Calculated properties

ZnGa2SiAs4 (space group I-42m), Li on Zn's site, in the growth that favours it most by r2SCAN with HSE06 band edges => defect formation energy at the valence band maximum (q = 0) 0.91 eV, defect formation energy at the valence band maximum (q = -1) 0.94 eV
tetragonal CuRbO (space group I4/mmm, no. 139), (101) surface plane, outermost layer a half-occupied layer of Rb, subsurface O, from the bulk band edges by HSE06 => VBM depth below vacuum 2.78 eV